| formula | space group | case | theory | remark | equilibrium activation energy for diffusion by the V vacancy mechanism, relative to its most stable site (V-rich limit) [eV] | equilibrium Ea for N-vacancy-assisted diffusion from the ground-state site, V-rich [eV] | equilibrium Ea for V-vacancy-assisted diffusion from the ground-state site, N-rich [eV] | equilibrium activation energy Q for diffusion via N vacancies in the N-rich limit, measured from its lowest-energy site [eV] |
|---|---|---|---|---|---|---|---|---|
| VN | P-6m2, #187 | solute Au atoms, element-rich limits at μi = μi(pure element) or where a vacancy formation energy reaches zero, other compounds neglected | RPBE on r²SCAN geometries | the same calculation in r2SCAN missed its lab check; this route is in doubt | 6.24 | 4.79 | 4.29 | 10.63 |